1. Si in Fd-3m, No. 227, boron interstitial at the 30° Shockley partial, Burgers vector 1/6⟨112⟩, line along ⟨110⟩, glide plane (111), core structure: glide set, with its core atoms paired along the line, one defect per 15.4 Å of line: HSE06 on r2SCAN geometries (remark: the same calculation in r2SCAN missed its lab check) binding energy to the dislocation (positive if they attract, Fermi level at mid-gap, charge 0 at the core and +1 in the bulk) 0.96 eV, binding energy to the dislocation (positive if they attract, charge +1) 0.80 eV, binding energy to the dislocation (positive if they attract, charge -1) 1.56 eV